{"formula": "zirconium trialuminide", "sg": "#139", "case": "D023 structure, in tension along [110], other stresses relaxed", "xc": "DFT-r2SCAN", "true stress in tension at 1% strain [GPa]": 2.35, "true stress in tension at 2.5% strain [GPa]": 5.50, "true stress in tension at 5% strain [GPa]": 9.86, "true stress in tension at 7.5% strain [GPa]": 13.1, "true stress in tension at 10% strain [GPa]": 15.4, "true stress in tension at 12.5% strain [GPa]": 16.9}
{"formula": "Pd2Si", "sg": "P-62m", "case": "Fe2P-type structure, in tension along [0001], other stresses relaxed", "xc": "RPBE", "remark": "past the first instability in r2SCAN", "true stress in tension at 42.5% strain [GPa]": 20.3, "true stress in tension at 45% strain [GPa]": 20.2, "true stress in tension at 47.5% strain [GPa]": 19.9}
{"formula": "aluminum arsenide", "sg": "#216", "case": "in tension along [210], other stresses relaxed", "xc": "DFT-PBEsol", "true stress in tension at 23.1% strain [GPa]": 13.3, "true stress in tension at 23.8% strain [GPa]": 13.1}
{"formula": "nickel monoaluminide", "sg": "#221", "case": "in tension along [221], other stresses relaxed", "xc": "DFT-PBEsol", "true stress in tension at 1% strain [GPa]": 2.49, "true stress in tension at 2.5% strain [GPa]": 5.97, "true stress in tension at 5% strain [GPa]": 11.1, "true stress in tension at 7.5% strain [GPa]": 15.2}